Calculated properties

| Formula | System | Theory | Remark | Result |
|---|---|---|---|---|
| otherwise clean Ge (001)-2×1 surface with −1.5% in-plane lattice strain | reaction SiH2Cl* → SiH2* + Cl* (decomposition of an adsorbed fragment; the group's Cl moves to a surface Ge atom that is three or more bonds from its site, and its Si atom bonds to a surface Ge atom that is two bonds from its site) at the two atoms of one dimer (Ge-SiH2Cl and Ge-Cl), 2.48 nm² surface cell | RPBE//r2SCAN+rVV10 | r2SCAN+rVV10 missed its lab check on barriers; a state with two lone dangling bonds may have a lower, spin-polarized form; the reference surface relaxed to a lower form | forward reaction barrier, Ea,fwd 1.23 eV; activation energy for the back reaction 0.55 eV |
| amorphous SiO₂ with 1.4 × 10¹⁴ free OH groups/cm² | etch step (*O)2Si(OH)2 + H2O(g) → (*O)Si(OH)3 + *OH (H2O breaking the Si-O back bond; once the site has reacted with 1 H2O), at the silicon atom originally bound to oxygen at 1.61, 1.62, 1.63 and 1.63 Å, with the 1.63 Å bond being cleaved, 1.45 nm² slab model | r2SCAN+rVV10 | this method missed its lab check on barriers; a higher saddle may lie on the way; one patch of a glass that a learned potential made; one site of one small amorphous model; the surface is metastable, as it has a lower form | ΔE‡ relative to the adsorbed reactants 1.45 eV; barrier height relative to the separated reactants 0.77 eV; energy barrier for the reverse reaction 1.03 eV |
| (0001) surface of β-Si₃N₄ terminated by Cl (6.0 nm⁻²) and NH (6.0 nm⁻²) | etch step (*N)2(*NH)SiCl + HF(g) + H2O(g) → (*N)2(*NH)SiF + HCl(g) + H2O(g) (HF replacing Cl, with H2O as the proton's relay), 1.50 nm² surface cell | rev-vdW-DF2//r2SCAN+rVV10 | r2SCAN+rVV10 missed its lab check on barriers | ΔE‡ relative to the adsorbed reactants 1.26 eV; barrier height relative to the separated reactants 0.61 eV; reverse barrier from the adsorbed products 1.78 eV; overall reaction barrier, taken as the greatest climb from any state to a later one on the energy profile including desorption 1.26 eV |